Simulation summary

With DFT-PBEsol, we obtain for monoclinic MoCaSiO5 (space group #15) (remark: doubtful: the moment doesn't fit the electron count, so bands are partly filled on this k-mesh) a largest spin moment on one atom of 0.934 μB. Calculations on the (0001) face of trigonal NiBa2F6 (space group #164) (t_film = 9.0 Å) with DFT-r2SCAN yield an ionization potential of 4.58 eV. Calculations on the (001) face of monoclinic Cu2AgAu2Pd2 (space group #12) (t_film = 11.8 Å) with DFT-r2SCAN yield a surface energy of 1.44 J/m2. With DFT-PBEsol, we obtain for iron replacing zinc in monoclinic ZnN6 (space group #5) (1/4 substitution) a lattice constant a of 11.11 Å, a lattice constant b of 5.461 Å, a lattice constant c of 7.143 Å, a mean distance from the doped site to its 4 nearest neighbours of 1.981 Å and a change in volume per atom of -0.545 %. Calculations on calcium replacing lanthanum (9-fold site) in monoclinic Pt2La2Ge3 (space group #11) (1/8 substitution) with rev-vdW-DF2 yield a density of states within about 0.4 eV of the Fermi level of 0.413 states/eV per atom. With DFT-PBEsol, we obtain for rock-salt TaC (space group #225) a density of states within about 0.4 eV of the Fermi level of 0.311 states/eV per atom. Calculations on a neutral palladium monovacancy (next to 4 Bi and 8 Pd) in tetragonal BiPd6Mn (space group #123) (32-site supercell, all Δμ = 0 relative to the elemental phases) with PET-OMat-S (machine-learned potential) yield a formation energy of 0.58 eV. Calculations on rhombohedral YLiPo2 (space group #166) with DFT-PBEsol yield an electron effective mass of 0.36 m_e.